First-principles data

Q: What does r²SCAN give for a Ga atom (bonded to 4 O; 2.39 Å from the defect) at an O vacancy holding two H (charge +2; as one H on metal and a hydroxyl; the missing O was bonded to 2 In and 2 Zn; nearest metals Zn at 1.9 Å, Zn at 2.0 Å, In at 2.3 Å, In at 2.7 Å and Ga at 3.5 Å) in reduced-density amorphous InGaZnO4 (ρ = 5.24 g cm⁻³) (remark: such values missed their lab check; a learned potential made the glass)?
A: The quadrupole coupling C_Q of ⁷¹Ga is 13.2 MHz and the field-gradient asymmetry η is 0.45.

Q: What does r²SCAN+rVV10 give for H2 adsorbed on bare α-quartz SiO2(0001) with siloxane-bridge termination (coverage 0.70 per nm², intact) (remark: not checked against measurements)?
A: The adsorption energy (negative if bound) is -0.04 eV.

Task: estimate the transition-state theory on rev-vdW-DF2//r²SCAN+rVV10 result for the reaction Si-H* + RuCp2 → Si-Ru(C5H5)* + CpH (RuCp2 = bis(cyclopentadienyl)ruthenium) on Si(100)-(2×1), with one H on each dimer atom (1.18 nm² cell, gas at 10 Pa) (remark: this method missed its lab check on sticking probabilities).
Answer: Arrhenius activation energy of the reaction from the adsorbed state (250 °C) 1.70 eV, log10 of the rate constant of the reaction from the adsorbed state in s⁻¹ (250 °C) -3.5, log10 of the reverse rate constant in s⁻¹ (250 °C) 12.5 and log10 of the reaction probability per collision (250 °C) -15.8

Task: estimate the HSE06 ΔSCF on r²SCAN+rVV10 geometries result for a Cl atom (in ClMoO2; bonded to Mo) of the adsorbed product of the step MoO2Cl2 → MoO2Cl* + Cl* on HfO2(-111) (monoclinic, clean surface) (coverage 0.76 per nm²) (remark: its lab check passed, but had no case like this; the product may have lower forms).
Answer: core-level Cl 2p3/2 binding energy (from the vacuum level of the adsorbate-free surface, calibrated to one measured line) 205.02 eV